{"formula": "orthorhombic germanium monosulfide", "case": "two-dimensional (2D) nanosheet, 2 layers", "xc": "PBE", "remark": "doubtful", "effective mass of electrons [m0]": 0.39}
{"formula": "InGaSe2", "sg": "#12", "xc": "r2SCAN+D3(BJ)", "effective mass of electrons [m0]": 0.21}